crystal, symmetry, system, theory, remark, result
C51H33Cl3O4S4, P1, at 2 gigapascals, DFT (LDA), -, hole mass (harmonic mean over directions) 4.004 m_e
C17H22B10, P-1, at 6 gigapascals, r²SCAN+D4, doubtful, hole mass (harmonic mean over directions) 2.493 m_e
ordered Mg0.4Zn0.6S, Imm2, -, MVS, -, hole mass (harmonic mean over directions) 0.581 m_e
kaliochalcite (KH3Cu2S2O10), -, -, DFT (r2SCAN), doubtful, hole mass (harmonic mean over directions) 3.144 m_e
double perovskite LiLa2NbO6, -, -0.5% uniaxial deformation along [001], DFT (PBEsol), doubtful, hole mass (harmonic mean over directions) 2.151 m_e
C5H4Br2OS2, C2/c, at 1 gigapascals, vdW-DF-cx, -, hole mass (harmonic mean over directions) 0.978 m_e
C10H8ClN3, P-1, -, r²SCAN+D3(BJ), -, hole mass (harmonic mean over directions) 4.182 m_e
Sn3GeO8, Pmmm, "+1% biaxial strain in the (010) plane, other dimensions held", DFT (PBEsol), -, "hole mass (harmonic mean over directions) 1.566 m_e; energy relative to the unstrained cell 3.344 meV/atom; mean in-plane stress, positive in tension 5.057 GPa"
CsBe4P3, P4/mmm, -, DFT (PBEsol), -, hole mass (harmonic mean over directions) 0.291 m_e; shear modulus (Hill average) 44.38 GPa; Young's modulus (Hill average) 105.5 GPa; elastic constant C11 153.5 GPa; elastic constant C12 9.04 GPa
NaCuMnSe2, Cm, -, DFT (r2SCAN), doubtful, hole mass (harmonic mean over directions) 0.444 m_e
Cs2GeCl3Br, I4mm, on the lattice of Cs2SnCl3Br, DFT (r2SCAN), -, hole mass (harmonic mean over directions) 0.395 m_e
SrNiO3 (strontium nickelate), P6_3mc, (11-20) in-plane biaxial strain of -1.5%, DFT (PBEsol), doubtful, hole mass (harmonic mean over directions) 3.667 m_e
C18H10Cl2Bi2, P21/c, -, DFT (LDA), doubtful, hole mass (harmonic mean over directions) 1.776 m_e
InVO4, I41/a, +3% shear strain between [100] and [001], hybrid DFT (HSE06), doubtful, hole mass (harmonic mean over directions) 1.762 m_e
caesium silver bismuth chloride double perovskite, Fm-3m, (001) in-plane biaxial strain of -2.25%, GLLB-SC, -, hole mass (harmonic mean over directions) 0.451 m_e
chalcopyrite CuAlSe2, I-42d, "+3% biaxial strain in the (100) plane, other dimensions held", DFT (LDA), -, "hole mass (harmonic mean over directions) 0.331 m_e; energy relative to the unstrained cell 18.74 meV/atom; mean in-plane stress, positive in tension 4.404 GPa"
AgHgS, Ima2, -, PBEsol+D3(BJ), -, hole mass (harmonic mean over directions) 0.983 m_e
C2H4N2S2, P2_1/c, at 4 gigapascals, r²SCAN+D3(BJ), -, hole mass (harmonic mean over directions) 2.372 m_e
Zn2Ga3AlO8, R-3m, -, mBJ, doubtful, hole mass (harmonic mean over directions) 2.337 m_e
Sc3GaAl2N6, Cm, +0.8% uniaxial deformation along [001], DFT (PBEsol), -, "hole mass (harmonic mean over directions) 0.573 m_e; energy relative to the unstrained cell 0.553 meV/atom; uniaxial stress, positive in tension 1.982 GPa"
CdB2GeO6, R-3, -, DFT (r2SCAN), doubtful, hole mass (harmonic mean over directions) 1.669 m_e
CsK2Cu3C6, C2/m, -, vdW-DF, -, hole mass (harmonic mean over directions) 1.134 m_e
EuCuTeF, P4/nmm, -, DFT (PBEsol), doubtful, hole mass (harmonic mean over directions) 2.900 m_e
C15H26O3S, P1, at 1 gigapascals, DFT (LDA), doubtful: the cell may not be fully relaxed, hole mass (harmonic mean over directions) 3.907 m_e
Hg2TlAlCl4, Cm, -, DFT (LDA), -, hole mass (harmonic mean over directions) 0.196 m_e
O1-nickel(IV) oxide, P-3m1, +3% uniaxial deformation along [0001], LAK, doubtful, hole mass (harmonic mean over directions) 3.724 m_e
AlCl3 (aluminium trichloride), P2_1/c, at 8 gigapascals, rev-vdW-DF2, -, hole mass (harmonic mean over directions) 1.255 m_e
Mg2CuGaSe4, I-4, -, r²SCAN+D3(BJ), -, hole mass (harmonic mean over directions) 0.611 m_e
C7H6As2, P2_1, -, rVV10, doubtful, hole mass (harmonic mean over directions) 5.955 m_e
BeZn3TeS3, Ima2, -, DFT (r2SCAN), -, hole mass (harmonic mean over directions) 0.347 m_e; median energy of the optical transitions 6.273 eV; energy relative to the R3m order 8.536 meV/atom
C8H32N4O16P4, I-4, at 1 GPa, rVV10, doubtful: two programs disagree under rVV10, hole mass (harmonic mean over directions) 8.930 m_e
TlPbI2Br, Pmmm, at 1 gigapascals, DFT (r2SCAN), -, hole mass (harmonic mean over directions) 0.331 m_e